First-principles data

## As5 Ca2 Rb1 [Cmc21], interstitial hydrogen (H_i)
r2SCAN+rVV10, against HSE06's band edges results
defect's deepest level, from the nearer band edge: 0.37 eV
defect's donor level, below the conduction-band bottom: 0.72 eV
defect's acceptor level, above the valence-band top: 0.37 eV
formation energy of interstitial H⁺ at the valence-band top: 1.00 eV